Task: estimate the r²SCAN result for SnGe3C4 [C2/m].
Answer: E − E(Pm ordering) -11.01 meV per atom

Q: What does PET-OMat-S (machine-learned potential) give for Fe1 Na1 P2 S7 [#5]?
A: The arithmetic mean of the Voigt and Reuss shear moduli is 8.02 GPa, the Young's modulus (Voigt–Reuss–Hill average) is 20.57 GPa, the Poisson's ratio (Voigt–Reuss–Hill average) is 0.282, the longitudinal wave velocity of the polycrystalline aggregate is 3.437 km/s, the vt (polycrystal) is 1.894 km/s and the elastic Debye temperature θD is 215.9 K.